Formula, Space group, System, Functional, Result
stibnite (Sb₂S₃), -, "Cr_Sb, on the 4c site with 5 S neighbours at a mean 2.70 Å", r²SCAN+rVV10, Bader charge of the Cr atom in charge state 0 1.38 e; Bader charge of the Cr atom in charge state -1 1.21 e; Bader charge of the Cr atom in charge state -3 1.20 e
Ge4SeS3, P-1, "interstitial Cr, an ordered alloy", r²SCAN+rVV10, Bader charge of the Cr atom in charge state +3 1.14 e; Bader charge of the Cr atom in charge state +2 1.13 e; Bader charge of the Cr atom in charge state +1 0.91 e; Bader charge of the Cr atom in charge state 0 0.94 e; Bader charge of the Cr atom in charge state -1 0.97 e